First-principles data

* RhCu in Pm-3m, no. 221: TPSS DOS near EF (about ±0.2 eV) 1.143 states/eV per atom, mean magnitude of the group velocity on the Fermi surface 3.480 10⁵ m/s, spin polarisation near the Fermi level -36.74 %, maximum local spin moment 0.821 μ_B
* HfNbC2 in R-3m, no. 166, (11-20) in-plane biaxial strain of +3%: PBEsol (remark: doubtful: the average over energy may be far from the value at the Fermi level itself, and can even change the other way) DOS near EF (about ±0.2 eV) 0.334 states/eV per atom